Crystal, Space group, Method, Result
Ca3Pt7B2, R-3m, GGA-PBEsol, ω_log (with SOC) 16.0 meV; λ⟨ω²⟩ with SOC 110 meV²
intermetallic PrPtAl, P6̄2m, r²SCAN, shear modulus μ 37 GPa; tensile modulus 100 GPa